Computed values

GGA-PBEsol run on (10-10)-oriented ordered Sr0.5Ca0.5Mg2 surface (P63mc), film 16.5 angstroms in thickness finished: mean density of states in a window of roughly ±0.2 eV centred on EF = 0.796 states/eV per atom
GGA-PBE run on Nb5Sb4 (I4/m) finished: mean density of states in a window of roughly ±0.2 eV centred on EF = 0.463 states/eV per atom
GGA-PBEsol run on (001)-oriented bcc Fe surface (Im-3m), film 7.0 angstroms in thickness finished: mean density of states in a window of roughly ±0.2 eV centred on EF = 1.229 states/eV per atom, maximum local spin moment = 2.876 μB
r²SCAN run on HfTe2 (P-3m1), nanosheet, 2-layer slab finished: mean density of states in a window of roughly ±0.2 eV centred on EF = 0.213 states/eV per atom
GGA-PBE run on (0001)-oriented hexagonal close-packed Pb surface, film 14.6 angstroms in thickness finished: mean density of states in a window of roughly ±0.2 eV centred on EF = 0.693 states/eV per atom
r2SCAN+rVV10 run on (100)-oriented LiFeP surface (P4/nmm), film 7.3 angstroms in thickness (remark: doubtful) finished: mean density of states in a window of roughly ±0.2 eV centred on EF = 0.650 states/eV per atom
GGA-PBE run on (111)-oriented fluorite-type PtSn2 surface, film 11.2 angstroms in thickness finished: mean density of states in a window of roughly ±0.2 eV centred on EF = 0.413 states/eV per atom
GGA-PBE run on WTiO4 (I-4m2) finished: mean density of states in a window of roughly ±0.2 eV centred on EF = 0.340 states/eV per atom